Crystal; Space group; Case; Functional; Remark; Result
layer of atomic N on the Ru(0001) surface; -; θ_N = 5.2 atoms/nm²; rev-vdW-DF2; this method missed its lab check on pure metals; mean adsorption energy per N atom (N taken from gaseous NH3 minus 3/2 H2, negative if exothermic) -0.11 eV
reaction NbH3(Cp)* → NbH3* + (Cp)* on Si-terminated NbSi2(10-12); -; -; rev-vdW-DF2; "this method puts whole depositions too far uphill; the surface itself rearranges"; reaction energy with each species adsorbed separately 1.62 eV
tetragonal MgAl2; I4_1/amd, No. 141; single-crystalline, (101) top surface, I ∥ [010], specularity parameter p = 0 at all surfaces; r2SCAN + a Boltzmann size-effect model; "not checked against measurements; its bulk resistivity comes from a calculation that missed its lab check"; "electrical resistivity at T = 295 K for a square cross-section interconnect line with 5 nm width 18.8 uOhm cm; electrical resistivity at T = 295 K for a square cross-section interconnect line with 10 nm width 12.1 uOhm cm; electrical resistivity at T = 295 K for a square cross-section interconnect line with 20 nm width 8.64 uOhm cm"
amorphous In-Ga-Zn oxide (In:Ga:Zn = 1:3:2); -; "O atom (bonded to 1 In and 2 Ga; to 2 In and 2 Ga without the defect; 3.23 Å from the defect) at an O vacancy (charge 0; the missing O was bonded to 2 In, 1 Ga and 1 Zn; nearest metals In at 1.8 Å, In at 1.9 Å, Ga at 2.2 Å, Zn at 2.5 Å and Ga at 3.6 Å)"; LAK on r2SCAN geometries; "such values missed their lab check; a learned potential made the glass"; ¹⁷O quadrupole coupling C_Q (eQV_zz/h) 5.00 MHz
gaseous Sn(NH2)2; -; name: diamidotin; binary-encounter-Bethe (BEB) theory on Hartree-Fock orbitals with an ωB97M-V threshold; not checked against measurements; "total electron ionization (EI) cross-section maximum 9.40 Å²; electron energy at the peak of the ionisation cross section 66 eV"
polar orthorhombic (Pca21) ZrO2 with Gd on 6.25% of the cation sites and compensating vacancies on 1.56% of the O sites; -; (001) film at -2% biaxial strain, one quasi-random Zr30Gd2O63 cell, uniform polarization reversal through the tetragonal structure; DFT (LDA); not checked against measurements; "ferroelectric switching barrier 20.7 meV per formula unit; total energy change on polarization reversal with the dopant configuration frozen 19.9 meV per formula unit; half the switched polarization along c 41.5 μC cm⁻²"
bulk ZnF2; P42/mnm; etch reaction ZnF2(s) + 2 CH4(g) → Zn(CH3)2(g) + 2 HF(g); RPBE//r2SCAN+rVV10; only r2SCAN+rVV10 has a lab check's verdict; total reaction energy per atom removed 2.97 eV
one Cu atom on free-standing monolayer 1H-TaS2 with two S vacancies, one in each face and as close as they can be; -; -; r2SCAN+rVV10 on rev-vdW-DF2 geometries; "not checked against measurements; noisy, as this method makes the sheet falsely magnetic"; permeation barrier across the sheet, referenced to the landing site 0.89 eV
Ti(CH3)Cl* → TiCl* + CH3* reaction on aluminum-terminated γ-TiAl(110); -; -; harmonic transition-state theory on RPBE//rev-vdW-DF2; may include the slab's own magnetism; "log10 of the forward rate coefficient in s⁻¹ at 200 °C 3.6; log10 of the forward rate coefficient in s⁻¹ at 300 °C 5.3; log10 of the forward rate coefficient in s⁻¹ at 400 °C 6.6"
F-doped Nb(110) (one substitutional dopant, site 4.6 Å below the surface); -; off-site relaxation of F; rev-vdW-DF2; this method missed its lab check on pure metals; incorporation energy of F in place of Nb (F supplied by gaseous HF minus ½ H2, displaced atom going to crystalline Nb) 1.80 eV
cubic wolfram; Im-3m, No. 229; He interstitial at the 1/2⟨111⟩ edge dislocation, b = 1/2⟨111⟩, line direction ⟨112⟩, slip plane (110), defect spacing of 7.7 Å along the line; RPBE on PBEsol geometries; the same calculation in r2SCAN missed its lab check; defect–dislocation binding energy, positive for attraction 3.14 eV
two-atom system of uncharged Lu and Bi in free space; -; μ < 0 if Bi is δ−, lowest-energy electronic solution found; scalar-relativistic r2SCAN; -; "dipole moment at R = 1.6 Å -0.88 D; dipole moment at R = 1.8 Å -1.47 D; dipole moment at R = 2 Å -2.86 D; dipole moment at R = 2.2 Å -4.15 D; dipole moment at R = 2.4 Å -5.09 D; dipole moment at R = 2.6 Å -5.71 D"